When orthorhombic ordered Ti0.5Hf0.5B (Amm2, #38) is calculated with vdW-DF-cx, the density of states within about 0.2 eV of the Fermi level is 0.565 states/eV per atom and the mean Fermi velocity is 3.676 10⁵ m/s.

We ran LDA on orthorhombic AlAsO4 (Cmcm, #63) (remark: doubtful: it includes the strain energy of another functional's geometry) and found that its formation energy is -2.31 eV per atom. In the lab, AlAsO4 (P3121) shows a formation enthalpy of -1431.1 kJ/mol (298.15 K).

When tetragonal Li2ZnSiTe4 (I-42m, #121) is calculated with GGA-PBEsol, the formation energy is -0.46 eV per atom.

When orthorhombic LaGa2Al4 (Cmmm, #65) is calculated with r2SCAN+SOC, the formation energy is -0.32 eV per atom.